- OH-terminated amorphous SiO<sub>2</sub> (4.1 OH nm⁻²), C atom (in a molecule with no bond to the surface; bonded to 3 H and Hf) of intact adsorbed Hf(MeCp)2Me(OMe), adsorbate coverage of 0.69 per nm²: r2SCAN ΔSCF on r2SCAN+rVV10 geometries (remark: not checked against measurements; one small patch, and a learned potential made the glass; the surface is metastable, as it has a lower form) core-level C 1s binding-energy shift (relative to C bonded to 3 H and Hf in gaseous Hf(MeCp)2Me(OMe)) 0.37 eV, initial-state part of the C 1s shift (relative to C bonded to 3 H and Hf in gaseous Hf(MeCp)2Me(OMe)) 0.95 eV, final-state (screening) part of the C 1s shift (relative to C bonded to 3 H and Hf in gaseous Hf(MeCp)2Me(OMe)) -0.58 eV